We ran r²SCAN on B2AsP (I-42d) and found that its electron band mass is 0.31 m0.
We ran r²SCAN on Cs3NpF6 (C2/m) and found that its electron band mass is 0.50 m0.
We ran r2SCAN+rVV10 on NaTlCe2Te4 (P2/m) and found that its electron band mass is 21.00 m0.
We ran r2SCAN+rVV10 on Tl2InGaBr4 (P2/m) and found that its electron band mass is 0.32 m0.
When 6H-Ba3SmRu2O9 is calculated with r²SCAN, the electron band mass is 1.80 m0.
We ran r2SCAN+rVV10 on rhombohedral ordered Ba0.5Ca0.5Se (R-3m) and found that its electron band mass is 0.41 m0.
We ran r2SCAN+rVV10 on monoclinic Cs2BaThSe4 (P2/m) and found that its electron band mass is 0.66 m0.
We ran r2SCAN+rVV10 on monoclinic BaAg2GeSeS3 (Cm) and found that its electron band mass is 0.22 m0.
When orthorhombic Ba2MnZrSe5 (Cmc2_1) is calculated with r2SCAN+rVV10, the electron band mass is 0.59 m0.
We ran r2SCAN+rVV10 on cubic LiAu3TiTe4 (P-43m) and found that its electron band mass is 3.50 m0.
We ran r²SCAN on rhombohedral LiLuSe2 (R-3m) and found that its electron band mass is 0.44 m0.
We ran r²SCAN on monoclinic RbC2AsO6 (C2/c) and found that its electron band mass is 6.00 m0.